Formula	Case	Functional	Remark	Adlayer formation energy per adsorbate at 11.8/nm², with gaseous CH4 and H2 as reference states [eV]
CH3C-covered Ir(100)	1.19 nm² surface supercell	optB88-vdW//rev-vdW-DF2	at best metastable in rev-vdW-DF2; a forced packing, past saturation	1.99